## H2O adsorbed on amorphous SiO2 with 2.1 OSiMe3 and 2.1 OH per nm², coverage 0.69 per nm², intact
r2SCAN+rVV10 results
remark: distant slab atoms move, so it may depend on the cell's size; one small patch, and a learned potential made the glass; the surface is metastable, as it has a lower form
adsorption-induced deformation energy of the surface: 0.18 eV
E(adsorbate in adsorbed geometry) − E(relaxed free adsorbate): 0.01 eV
interaction energy of the deformed adsorbate and surface: -0.80 eV
dispersion component of the adsorption energy from the nonlocal correlation functional: -0.10 eV
ΔZPVE upon adsorption: 0.09 eV
highest harmonic ν̃ of the adsorbate: 3849 cm^-1

## HCl/amorphous Al<sub>2</sub>O<sub>3</sub> adsorption system with a bare substrate, coverage 0.90 per nm², intact
r2SCAN+rVV10 results
remark: one small patch, and a learned potential made the glass; at best metastable, as a reacted form is lower in r2SCAN+rVV10
adsorption-induced deformation energy of the surface: 0.14 eV
E(adsorbate in adsorbed geometry) − E(relaxed free adsorbate): 0.01 eV
interaction energy of the deformed adsorbate and surface: -0.75 eV
dispersion component of the adsorption energy from the nonlocal correlation functional: -0.17 eV
ΔZPVE upon adsorption: 0.06 eV
highest harmonic ν̃ of the adsorbate: 2609 cm^-1

## SiHMe3 adsorbed on fluorinated monoclinic ZrO2(-111), with 18.0 F per nm², coverage 0.75 per nm², intact
r2SCAN+rVV10 results
remark: the surface is metastable, as it has a lower form; a bond of the surface opens
adsorption-induced deformation energy of the surface: 0.27 eV
E(adsorbate in adsorbed geometry) − E(relaxed free adsorbate): 0.08 eV
interaction energy of the deformed adsorbate and surface: -1.15 eV
dispersion component of the adsorption energy from the nonlocal correlation functional: -0.37 eV

## SiCl4 adsorbed on fluorinated bixbyite Y2O3(111), with 9.3 F per nm², coverage 0.52 per nm², intact
r2SCAN+rVV10 results
remark: partly dissociated, with a bond stretched by over 18%; one of several forms of this termination
adsorption-induced deformation energy of the surface: 1.71 eV
E(adsorbate in adsorbed geometry) − E(relaxed free adsorbate): 3.81 eV
interaction energy of the deformed adsorbate and surface: -7.41 eV
dispersion component of the adsorption energy from the nonlocal correlation functional: -0.46 eV
ΔZPVE upon adsorption: 0.02 eV
highest harmonic ν̃ of the adsorbate: 918 cm^-1

## AlCl3 adsorbed on a free monolayer of WSe2, coverage 0.66 per nm², intact
r2SCAN+rVV10 results
adsorption-induced deformation energy of the surface: 0.02 eV
E(adsorbate in adsorbed geometry) − E(relaxed free adsorbate): 0.28 eV
interaction energy of the deformed adsorbate and surface: -1.06 eV
dispersion component of the adsorption energy from the nonlocal correlation functional: -0.36 eV
ΔZPVE upon adsorption: 0.02 eV
highest harmonic ν̃ of the adsorbate: 570 cm^-1

## aniline adsorbed on bare Pd(111), coverage 0.95 per nm², intact
r2SCAN+rVV10 results
adsorption-induced deformation energy of the surface: 0.15 eV
E(adsorbate in adsorbed geometry) − E(relaxed free adsorbate): 1.08 eV
interaction energy of the deformed adsorbate and surface: -3.88 eV
dispersion component of the adsorption energy from the nonlocal correlation functional: -0.78 eV

## SiH2Cl2 adsorbed on fluorinated wurtzite ZnO(10-10), with 11.9 F per nm², coverage 0.75 per nm², intact
r2SCAN+rVV10 results
remark: the surface is metastable, as it has a lower form; at best metastable, as a reacted form is lower in r2SCAN+rVV10
adsorption-induced deformation energy of the surface: 0.08 eV
E(adsorbate in adsorbed geometry) − E(relaxed free adsorbate): 0.01 eV
interaction energy of the deformed adsorbate and surface: -0.64 eV
dispersion component of the adsorption energy from the nonlocal correlation functional: -0.31 eV
ΔZPVE upon adsorption: 0.02 eV
highest harmonic ν̃ of the adsorbate: 2298 cm^-1

## enolic acetylacetone (acacH) on clean Mo(110), coverage 0.89 per nm², intact
r2SCAN+rVV10 results
adsorption-induced deformation energy of the surface: 0.24 eV
E(adsorbate in adsorbed geometry) − E(relaxed free adsorbate): 2.55 eV
interaction energy of the deformed adsorbate and surface: -5.70 eV
dispersion component of the adsorption energy from the nonlocal correlation functional: -0.74 eV

## acetylacetone (enol) adsorbed on bare Si(100), with buckled dimers (p(2×2)), coverage 0.85 per nm², intact
r2SCAN+rVV10 results
remark: at best metastable, as a reacted form is lower in r2SCAN+rVV10
adsorption-induced deformation energy of the surface: 0.40 eV
E(adsorbate in adsorbed geometry) − E(relaxed free adsorbate): 3.27 eV
interaction energy of the deformed adsorbate and surface: -6.19 eV
dispersion component of the adsorption energy from the nonlocal correlation functional: -0.37 eV

## ZnEt2 adsorbed on bare anatase TiO2(101), coverage 0.52 per nm², intact
r2SCAN+rVV10 results
adsorption-induced deformation energy of the surface: 0.26 eV
E(adsorbate in adsorbed geometry) − E(relaxed free adsorbate): 0.42 eV
interaction energy of the deformed adsorbate and surface: -1.70 eV
dispersion component of the adsorption energy from the nonlocal correlation functional: -0.45 eV

## HBr adsorbate on a hydroxylated monoclinic HfO<sub>2</sub>(001) surface with a bridging OH coverage of 7.6 per nm², coverage 0.95 per nm², intact
r2SCAN+rVV10 results
remark: at best metastable, as a reacted form is lower in r2SCAN+rVV10
adsorption-induced deformation energy of the surface: 0.07 eV
E(adsorbate in adsorbed geometry) − E(relaxed free adsorbate): 0.01 eV
interaction energy of the deformed adsorbate and surface: -0.48 eV
dispersion component of the adsorption energy from the nonlocal correlation functional: -0.15 eV
ΔZPVE upon adsorption: 0.05 eV
highest harmonic ν̃ of the adsorbate: 2219 cm^-1

## Si2Cl6 adsorbed on a free sheet of graphene, coverage 0.77 per nm², intact
r2SCAN+rVV10 results
adsorption-induced deformation energy of the surface: 0.00 eV
E(adsorbate in adsorbed geometry) − E(relaxed free adsorbate): 0.07 eV
interaction energy of the deformed adsorbate and surface: -0.54 eV
dispersion component of the adsorption energy from the nonlocal correlation functional: -0.39 eV

## Hf(MeCp)2Me(OMe) adsorbed on bare Cu(111), coverage 0.67 per nm², intact
r2SCAN+rVV10 results
adsorption-induced deformation energy of the surface: 0.02 eV
E(adsorbate in adsorbed geometry) − E(relaxed free adsorbate): 0.10 eV
interaction energy of the deformed adsorbate and surface: -1.30 eV
dispersion component of the adsorption energy from the nonlocal correlation functional: -0.77 eV

## HfCp2Cl2 adsorbed on bare W(110), coverage 0.88 per nm², intact
r2SCAN+rVV10 results
remark: at best metastable, as a reacted form is lower in r2SCAN+rVV10
adsorption-induced deformation energy of the surface: 0.13 eV
E(adsorbate in adsorbed geometry) − E(relaxed free adsorbate): 1.36 eV
interaction energy of the deformed adsorbate and surface: -3.77 eV
dispersion component of the adsorption energy from the nonlocal correlation functional: -1.12 eV

## TiCl<sub>4</sub> adsorbed on 4H-SiC(0001) with monolayer H termination of the top Si atoms, coverage 1.02 per nm², intact
r2SCAN+rVV10 results
adsorption-induced deformation energy of the surface: 0.00 eV
E(adsorbate in adsorbed geometry) − E(relaxed free adsorbate): 0.00 eV
interaction energy of the deformed adsorbate and surface: -0.30 eV
dispersion component of the adsorption energy from the nonlocal correlation functional: -0.25 eV
ΔZPVE upon adsorption: 0.01 eV
highest harmonic ν̃ of the adsorbate: 507 cm^-1

## EtOH adsorbed on Ge(100)-(2×1), with one H on each dimer atom, coverage 0.78 per nm², intact
r2SCAN+rVV10 results
adsorption-induced deformation energy of the surface: 0.01 eV
E(adsorbate in adsorbed geometry) − E(relaxed free adsorbate): 0.01 eV
interaction energy of the deformed adsorbate and surface: -0.37 eV
dispersion component of the adsorption energy from the nonlocal correlation functional: -0.20 eV

## MoOCl<sub>4</sub> over Ir(111) partly covered by a (2×2) O adlayer of one-quarter monolayer in fcc threefold hollows, coverage 0.98 per nm², intact
r2SCAN+rVV10 results
remark: at best metastable, as a reacted form is lower in r2SCAN+rVV10
adsorption-induced deformation energy of the surface: 0.42 eV
E(adsorbate in adsorbed geometry) − E(relaxed free adsorbate): 2.49 eV
interaction energy of the deformed adsorbate and surface: -5.19 eV
dispersion component of the adsorption energy from the nonlocal correlation functional: -0.89 eV
ΔZPVE upon adsorption: 0.02 eV
highest harmonic ν̃ of the adsorbate: 758 cm^-1

## acetic acid adsorbed on bare θ-TaN(0001), ending in Ta, coverage 1.12 per nm², intact
r2SCAN+rVV10 results
remark: the surface is metastable, as it has a lower form; at best metastable, as a reacted form is lower in r2SCAN+rVV10
adsorption-induced deformation energy of the surface: 0.16 eV
E(adsorbate in adsorbed geometry) − E(relaxed free adsorbate): 4.53 eV
interaction energy of the deformed adsorbate and surface: -7.54 eV
dispersion component of the adsorption energy from the nonlocal correlation functional: -0.42 eV

## Mo(CO)6/NH-terminated TiN(111), NH filling the next N layer, molecular adsorption, coverage 1.08 nm⁻²
r2SCAN+rVV10 results
remark: an idealized termination
adsorption-induced deformation energy of the surface: 0.01 eV
E(adsorbate in adsorbed geometry) − E(relaxed free adsorbate): 0.02 eV
interaction energy of the deformed adsorbate and surface: -0.47 eV
dispersion component of the adsorption energy from the nonlocal correlation functional: -0.37 eV

## SiCl<sub>4</sub> adsorption on AlN(10-10) bearing Al–OH and N–H terminations, one per top atom, coverage 1.08 per nm², intact
r2SCAN+rVV10 results
remark: the surface is metastable, as it has a lower form; at best metastable, as a reacted form is lower in r2SCAN+rVV10
adsorption-induced deformation energy of the surface: 1.13 eV
E(adsorbate in adsorbed geometry) − E(relaxed free adsorbate): 3.12 eV
interaction energy of the deformed adsorbate and surface: -4.87 eV
dispersion component of the adsorption energy from the nonlocal correlation functional: -0.49 eV
ΔZPVE upon adsorption: 0.02 eV
highest harmonic ν̃ of the adsorbate: 494 cm^-1

## Ta(NMe2)5 adsorbed on bare MgO(100), coverage 0.71 per nm², intact
r2SCAN+rVV10 results
adsorption-induced deformation energy of the surface: 0.00 eV
E(adsorbate in adsorbed geometry) − E(relaxed free adsorbate): 0.08 eV
interaction energy of the deformed adsorbate and surface: -1.00 eV
dispersion component of the adsorption energy from the nonlocal correlation functional: -0.66 eV

## Sn(NMe2)4 adsorbed on Ru(0001), with a full layer of H in fcc hollows, coverage 0.99 per nm², intact
r2SCAN+rVV10 results
remark: at best metastable, as a reacted form is lower in r2SCAN+rVV10
adsorption-induced deformation energy of the surface: 0.02 eV
E(adsorbate in adsorbed geometry) − E(relaxed free adsorbate): 0.39 eV
interaction energy of the deformed adsorbate and surface: -1.41 eV
dispersion component of the adsorption energy from the nonlocal correlation functional: -1.01 eV

## NH<sub>3</sub> on a fluorinated rutile GeO<sub>2</sub>(110) slab with 5.6 terminal and 5.6 bridging F per square nanometre, coverage 0.93 per nm², intact
r2SCAN+rVV10 results
adsorption-induced deformation energy of the surface: 0.03 eV
E(adsorbate in adsorbed geometry) − E(relaxed free adsorbate): 0.00 eV
interaction energy of the deformed adsorbate and surface: -0.41 eV
dispersion component of the adsorption energy from the nonlocal correlation functional: -0.11 eV
ΔZPVE upon adsorption: 0.06 eV
highest harmonic ν̃ of the adsorbate: 3608 cm^-1

## W(NtBu)2(NMe2)2 adsorbed on hydroxylated hexagonal La2O3(0001), with 10.0 OH per nm², coverage 0.83 per nm², intact
r2SCAN+rVV10 results
remark: one of several forms of this termination; the surface is metastable, as it has a lower form; a bond of the surface opens
adsorption-induced deformation energy of the surface: 0.72 eV
E(adsorbate in adsorbed geometry) − E(relaxed free adsorbate): 1.64 eV
interaction energy of the deformed adsorbate and surface: -3.75 eV
dispersion component of the adsorption energy from the nonlocal correlation functional: -0.98 eV

## XeF<sub>2</sub> on (2×1) Si<sub>0.5</sub>Ge<sub>0.5</sub>(100) with the dimer dangling bonds saturated by chlorine, one Cl per dimer atom, coverage 0.82 per nm², intact
r2SCAN+rVV10 results
remark: one random arrangement of the alloy; at best metastable, as a reacted form is lower in r2SCAN+rVV10
adsorption-induced deformation energy of the surface: 0.12 eV
E(adsorbate in adsorbed geometry) − E(relaxed free adsorbate): 0.03 eV
interaction energy of the deformed adsorbate and surface: -0.58 eV
dispersion component of the adsorption energy from the nonlocal correlation functional: -0.24 eV
ΔZPVE upon adsorption: 0.02 eV
highest harmonic ν̃ of the adsorbate: 545 cm^-1

## atomic H adsorbed on β-Si3N4(0001) with 6.0 Cl and 6.0 NH per nm², coverage 0.67 per nm²
r2SCAN+rVV10 results
adsorption-induced deformation energy of the surface: 0.01 eV
interaction energy of the deformed adsorbate and surface: -0.09 eV
dispersion component of the adsorption energy from the nonlocal correlation functional: -0.05 eV
ΔZPVE upon adsorption: 0.05 eV
highest harmonic ν̃ of the adsorbate: 341 cm^-1

## N<sub>2</sub>O on the fluorinated β-Ga<sub>2</sub>O<sub>3</sub>(010) surface carrying 2.9 terminal and 8.7 bridging F atoms per nm², coverage 0.73 per nm², intact
r2SCAN+rVV10 results
remark: the surface is metastable, as it has a lower form
adsorption-induced deformation energy of the surface: 0.15 eV
E(adsorbate in adsorbed geometry) − E(relaxed free adsorbate): 0.02 eV
interaction energy of the deformed adsorbate and surface: -0.84 eV
dispersion component of the adsorption energy from the nonlocal correlation functional: -0.18 eV
ΔZPVE upon adsorption: 0.04 eV
highest harmonic ν̃ of the adsorbate: 2370 cm^-1

## AlMe3 adsorbed on bare rutile SnO2(110), coverage 0.78 per nm², intact
r2SCAN+rVV10 results
remark: the gap nearly closes, so it's sensitive to the cell and method; at best metastable, as a reacted form is lower in r2SCAN+rVV10
adsorption-induced deformation energy of the surface: 0.37 eV
E(adsorbate in adsorbed geometry) − E(relaxed free adsorbate): 0.65 eV
interaction energy of the deformed adsorbate and surface: -2.88 eV
dispersion component of the adsorption energy from the nonlocal correlation functional: -0.44 eV